Computed values

| Crystal | System | Method | Remark | Log10 of the uptake rate on bare Ge over that on SiO2 (400 °C) |
|---|---|---|---|---|
| clean germanium (100) with p(2×2) buckled dimers versus amorphous SiO₂ with OH groups at a density of 4.1 nm⁻² | initial uptake of SiCl4 with no inhibitor, at 10 Pa precursor | transition-state theory on optB88-vdW//r2SCAN+rVV10 (no better than guessing on published processes) | r2SCAN+rVV10 missed its lab check on sticking probabilities; first steps on ideal surfaces, not a film's selectivity; one patch of a glass that a learned potential made; the reference surface relaxed to a lower form; the slab has a lower form; this approach missed its lab check on selectivity; uptake on bare Ge may be too low | 3.7 |